TiVSi (P4/nmm); LDA (remark: without LO-TO splitting); ω_max(Γ): 419 1/cm
HfPdAgAl (F-43m); r2SCAN; average volume per atom: 16.9 Å3/atom
Zn4AgIrSi2 (P-6m2), keeping the IrRhZn4Si2 lattice; HSE06; electronic density of states near the Fermi level (within about 0.2 eV): 0.180 states/eV per atom
body-centered tetragonal indium; r2SCAN; density: 7.257 g/cc; vs measured: density 7.3 g/cm³ (face-centred tetragonal, 293.2 K)
SnCd2Se2S2 (Fmm2); r2SCAN; min. optical phonon freq. at Γ (imag. as negative): 54.24 1/cm; mean high-frequency relative permittivity: 5.750; directionally averaged long-wavelength refractive index: 2.398
HgCd5S3Se3 (P3m1); r2SCAN; direction-averaged hole mass mh (harmonic mean): 0.268 m_0
PtNiGeO6 (Cm); mBEEF (remark: doubtful: it includes the strain energy of another functional's geometry); mixing energy relative to Ni2GeO6 and Pt2GeO6 in the C2/m structure: 7.808 meV atom⁻¹
ordered Ga0.5Al0.5P (P2_1/m); r2SCAN; vt (polycrystal): 4.088 km s⁻¹; Debye temperature from elastic wave velocities: 491.2 K
Al4CuPt2 (P4/mmm); OFR2 (remark: doubtful: it includes the strain energy of another functional's geometry); formation energy from the elements: -0.77 eV atom⁻¹
Si7C (Pmm2), -1.2% uniaxial strain parallel to [010]; SCAN; average volume per atom: 17.1 Å3/atom
PbBr3 (C2/m), shear strain of +1.12% between the [100] and [010] directions; DSH+SOC; theoretical energy band gap: 3.22 eV
ordered In0.25Ga0.75P0.25As0.75 (Amm2); r2SCAN; formation energy from the elements: -0.41 eV atom⁻¹